Simulation summary

At the DFT-r2SCAN level, BaIrIn in P21/c shows a principal EFG component V_zz at the Ba site of 4.25 ×10²¹ V/m², an EFG asymmetry parameter η at the Ba site of 0.91, a magnitude of the Ba quadrupole coupling constant of 24.3 MHz, a highest-frequency Ba NQR line of 13.7 MHz, a principal EFG component V_zz at the In site of -28.3 ×10²¹ V/m² and an EFG asymmetry parameter η at the In site of 0.30.
According to DFT-r2SCAN, Sr2CaGeO in P4/mmm has a principal EFG component V_zz at the O site of 1.51 ×10²¹ V/m², an EFG asymmetry parameter η at the O site of 0.00, a magnitude of the O quadrupole coupling constant of 0.937 MHz and a highest-frequency O NQR line of 0.281 MHz.
At the r2SCAN+U level, Ra2MnGe2O7 in P-421m shows a principal EFG component V_zz at the Ge site of 8.73 ×10²¹ V/m², an EFG asymmetry parameter η at the Ge site of 0.72, a magnitude of the Ge quadrupole coupling constant of 41.4 MHz and a highest-frequency Ge NQR line of 6.60 MHz.
According to DFT-r2SCAN, Ba6Cu2Sn7 in C2/m has a principal EFG component V_zz at the Cu site of -2.00 ×10²¹ V/m², an EFG asymmetry parameter η at the Cu site of 0.08, a magnitude of the Cu quadrupole coupling constant of 10.6 MHz and a highest-frequency Cu NQR line of 5.31 MHz.
According to r2SCAN+U, heterogenite-3R (cobalt(III) oxyhydroxide) has a principal EFG component V_zz at the Co site of -0.085 ×10²¹ V/m², an EFG asymmetry parameter η at the Co site of 0.00, a magnitude of the Co quadrupole coupling constant of 0.860 MHz, a highest-frequency Co NQR line of 0.184 MHz, a principal EFG component V_zz at the O site of 1.11 ×10²¹ V/m² and an EFG asymmetry parameter η at the O site of 0.00.
According to r2SCAN+rVV10, C14H12MnNO3 in P-1 has a principal EFG component V_zz at the N site of -10.4 ×10²¹ V/m², an EFG asymmetry parameter η at the N site of 0.04, a magnitude of the N quadrupole coupling constant of 5.13 MHz, a highest-frequency N NQR line of 3.90 MHz, a principal EFG component V_zz at the Mn site of 7.09 ×10²¹ V/m² and an EFG asymmetry parameter η at the Mn site of 0.40.
At the DFT-r2SCAN level, AgRhPuO6 in C2/c shows a principal EFG component V_zz at the Ag site of -4.22 ×10²¹ V/m², an EFG asymmetry parameter η at the Ag site of 0.57, a principal EFG component V_zz at the Rh site of -6.33 ×10²¹ V/m² and an EFG asymmetry parameter η at the Rh site of 0.57.
At the r2SCAN+rVV10 level, cubic perovskite potassium calcium trichloride shows a principal EFG component V_zz at the K site of 0.00 ×10²¹ V/m², a principal EFG component V_zz at the Ca site of 0.00 ×10²¹ V/m², a principal EFG component V_zz at the Cl site of 2.13 ×10²¹ V/m², an EFG asymmetry parameter η at the Cl site of 0.00, a magnitude of the Cl quadrupole coupling constant of 4.21 MHz and a highest-frequency Cl NQR line of 2.10 MHz.
According to DFT-r2SCAN, La2Cu2Sn in Cmmm has a principal EFG component V_zz at the La site of 5.03 ×10²¹ V/m², an EFG asymmetry parameter η at the La site of 0.41, a magnitude of the La quadrupole coupling constant of 25.1 MHz, a highest-frequency La NQR line of 5.28 MHz, a principal EFG component V_zz at the Cu site of 6.36 ×10²¹ V/m² and an EFG asymmetry parameter η at the Cu site of 0.45.
According to DFT-r2SCAN, LaCo3Ge2 in P63/mmc has a principal EFG component V_zz at the La site of -3.97 ×10²¹ V/m², an EFG asymmetry parameter η at the La site of 0.00, a magnitude of the La quadrupole coupling constant of 19.8 MHz, a highest-frequency La NQR line of 4.24 MHz, a principal EFG component V_zz at the Ge site of -2.32 ×10²¹ V/m² and an EFG asymmetry parameter η at the Ge site of 0.00.
At the r2SCAN+rVV10 level, Tl3La2CeTe6 in C2/m shows a principal EFG component V_zz at the La site of 1.19 ×10²¹ V/m², an EFG asymmetry parameter η at the La site of 0.07, a magnitude of the La quadrupole coupling constant of 5.93 MHz and a highest-frequency La NQR line of 1.27 MHz.
According to DFT-r2SCAN, Ba2Au3In6 in P-62m has a principal EFG component V_zz at the Ba site of -2.44 ×10²¹ V/m², an EFG asymmetry parameter η at the Ba site of 0.00, a magnitude of the Ba quadrupole coupling constant of 13.9 MHz and a highest-frequency Ba NQR line of 6.95 MHz.
According to DFT-r2SCAN, Ca2NiIr2 in Immm has a principal EFG component V_zz at the Ca site of -3.18 ×10²¹ V/m², an EFG asymmetry parameter η at the Ca site of 0.61, a magnitude of the Ca quadrupole coupling constant of 3.14 MHz, a highest-frequency Ca NQR line of 0.645 MHz, a principal EFG component V_zz at the Ni site of 3.45 ×10²¹ V/m² and an EFG asymmetry parameter η at the Ni site of 0.99.
According to DFT-r2SCAN, Zn8GaAl6 in P-3 has a principal EFG component V_zz at the Ga site of 6.42 ×10²¹ V/m², an EFG asymmetry parameter η at the Ga site of 0.00, a magnitude of the Ga quadrupole coupling constant of 26.5 MHz, a highest-frequency Ga NQR line of 13.3 MHz, a principal EFG component V_zz at the Al site of -1.18 ×10²¹ V/m² and an EFG asymmetry parameter η at the Al site of 0.62.
At the r2SCAN+rVV10 level, MgO6H12I8 in P-1 shows a principal EFG component V_zz at the Mg site of -0.158 ×10²¹ V/m², an EFG asymmetry parameter η at the Mg site of 0.77, a magnitude of the Mg quadrupole coupling constant of 0.763 MHz and a highest-frequency Mg NQR line of 0.210 MHz.
According to DFT-r2SCAN, BaCu12Si6 in R-3m has a principal EFG component V_zz at the Ba site of -13.0 ×10²¹ V/m², an EFG asymmetry parameter η at the Ba site of 0.00, a magnitude of the Ba quadrupole coupling constant of 74.0 MHz, a highest-frequency Ba NQR line of 37.0 MHz, a principal EFG component V_zz at the Si site of -2.92 ×10²¹ V/m² and an EFG asymmetry parameter η at the Si site of 0.32.
According to DFT-r2SCAN, Ca2YGaO in P4/mmm has a principal EFG component V_zz at the Ga site of -0.28 ×10²¹ V/m², an EFG asymmetry parameter η at the Ga site of 0.00, a magnitude of the Ga quadrupole coupling constant of 1.15 MHz, a highest-frequency Ga NQR line of 0.575 MHz, a principal EFG component V_zz at the O site of 1.48 ×10²¹ V/m² and an EFG asymmetry parameter η at the O site of 0.00.
At the r2SCAN+rVV10 level, RaAsS3 in P21/c shows a principal EFG component V_zz at the Ra site of -11.1 ×10²¹ V/m², an EFG asymmetry parameter η at the Ra site of 0.82, a principal EFG component V_zz at the As site of 0.95 ×10²¹ V/m², an EFG asymmetry parameter η at the As site of 0.06, a magnitude of the As quadrupole coupling constant of 7.16 MHz and a highest-frequency As NQR line of 3.58 MHz.
According to DFT-r2SCAN, CoPd in Cmmm has a principal EFG component V_zz at the Co site of 2.31 ×10²¹ V/m², an EFG asymmetry parameter η at the Co site of 0.26, a magnitude of the Co quadrupole coupling constant of 23.5 MHz, a highest-frequency Co NQR line of 5.00 MHz, a principal EFG component V_zz at the Pd site of 1.79 ×10²¹ V/m² and an EFG asymmetry parameter η at the Pd site of 0.99.
According to DFT-r2SCAN, HfZr6Nb in Amm2 has a principal EFG component V_zz at the Hf site of -5.61 ×10²¹ V/m², an EFG asymmetry parameter η at the Hf site of 0.20, a magnitude of the Hf quadrupole coupling constant of 457 MHz, a highest-frequency Hf NQR line of 97.5 MHz, a principal EFG component V_zz at the Nb site of 2.97 ×10²¹ V/m² and an EFG asymmetry parameter η at the Nb site of 0.52.
At the r2SCAN+rVV10 level, SrCl6F2 in P-1 shows a principal EFG component V_zz at the Sr site of 14.7 ×10²¹ V/m², an EFG asymmetry parameter η at the Sr site of 0.30, a magnitude of the Sr quadrupole coupling constant of 109 MHz, a highest-frequency Sr NQR line of 18.0 MHz, a principal EFG component V_zz at the F site of 2.97 ×10²¹ V/m² and an EFG asymmetry parameter η at the F site of 0.80.
At the DFT-r2SCAN level, La2Mg3Sn2 in C2/m shows a principal EFG component V_zz at the La site of 8.49 ×10²¹ V/m², an EFG asymmetry parameter η at the La site of 0.42, a magnitude of the La quadrupole coupling constant of 42.3 MHz, a highest-frequency La NQR line of 8.89 MHz, a principal EFG component V_zz at the Sn site of 8.55 ×10²¹ V/m² and an EFG asymmetry parameter η at the Sn site of 0.92.
At the r2SCAN+rVV10 level, PaP2O6F2 in P-3m1 shows a principal EFG component V_zz at the F site of 17.3 ×10²¹ V/m² and an EFG asymmetry parameter η at the F site of 0.00.
According to DFT-r2SCAN, Sc2RhAu in P4/mmm has a principal EFG component V_zz at the Sc site of -0.82 ×10²¹ V/m², an EFG asymmetry parameter η at the Sc site of 0.02, a magnitude of the Sc quadrupole coupling constant of 4.37 MHz, a highest-frequency Sc NQR line of 0.937 MHz, a principal EFG component V_zz at the Rh site of -1.69 ×10²¹ V/m² and an EFG asymmetry parameter η at the Rh site of 0.00.
According to DFT-r2SCAN, Rh4SiAs3 in Pm has a principal EFG component V_zz at the Si site of 3.78 ×10²¹ V/m² and an EFG asymmetry parameter η at the Si site of 0.78.
At the r2SCAN+U level, Sr2MnZrO6 in Fm-3m shows a principal EFG component V_zz at the Sr site of 0.00 ×10²¹ V/m², a principal EFG component V_zz at the Mn site of -0.005 ×10²¹ V/m², an EFG asymmetry parameter η at the Mn site of 0.00, a magnitude of the Mn quadrupole coupling constant of 0.042 MHz, a highest-frequency Mn NQR line of 0.013 MHz and a principal EFG component V_zz at the Zr site of -0.007 ×10²¹ V/m².
According to DFT-r2SCAN, TaNiAu in C2/m has a principal EFG component V_zz at the Ta site of -8.02 ×10²¹ V/m², an EFG asymmetry parameter η at the Ta site of 0.67, a magnitude of the Ta quadrupole coupling constant of 615 MHz, a highest-frequency Ta NQR line of 126 MHz, a principal EFG component V_zz at the Ni site of 2.39 ×10²¹ V/m² and an EFG asymmetry parameter η at the Ni site of 0.15.
At the DFT-r2SCAN level, SrPtIn in Pnma shows a principal EFG component V_zz at the Sr site of 3.67 ×10²¹ V/m², an EFG asymmetry parameter η at the Sr site of 0.10, a magnitude of the Sr quadrupole coupling constant of 27.1 MHz, a highest-frequency Sr NQR line of 4.50 MHz, a principal EFG component V_zz at the In site of -7.32 ×10²¹ V/m² and an EFG asymmetry parameter η at the In site of 0.05.
At the DFT-r2SCAN level, BaAg2In in R-3m shows a principal EFG component V_zz at the In site of 7.93 ×10²¹ V/m², an EFG asymmetry parameter η at the In site of 0.00, a magnitude of the In quadrupole coupling constant of 148 MHz and a highest-frequency In NQR line of 24.7 MHz.
According to r2SCAN+rVV10, LiUI4Cl2 in C2 has a principal EFG component V_zz at the Li site of 0.073 ×10²¹ V/m², an EFG asymmetry parameter η at the Li site of 0.12, a magnitude of the Li quadrupole coupling constant of 0.070 MHz, a highest-frequency Li NQR line of 0.035 MHz, a principal EFG component V_zz at the Cl site of -3.24 ×10²¹ V/m² and an EFG asymmetry parameter η at the Cl site of 0.85.
At the DFT-r2SCAN level, Cs2KMgF6 in Fm-3m shows a principal EFG component V_zz at the Cs site of -0.126 ×10²¹ V/m², an EFG asymmetry parameter η at the Cs site of 0.00, a magnitude of the Cs quadrupole coupling constant of 0.010 MHz, a highest-frequency Cs NQR line of 0.002 MHz, a principal EFG component V_zz at the K site of -0.008 ×10²¹ V/m² and an EFG asymmetry parameter η at the K site of 0.00.
According to DFT-r2SCAN, La2AlSi2 in P4/mbm has a principal EFG component V_zz at the La site of 7.21 ×10²¹ V/m², an EFG asymmetry parameter η at the La site of 0.27, a magnitude of the La quadrupole coupling constant of 35.9 MHz, a highest-frequency La NQR line of 7.64 MHz, a principal EFG component V_zz at the Al site of -1.72 ×10²¹ V/m² and an EFG asymmetry parameter η at the Al site of 0.00.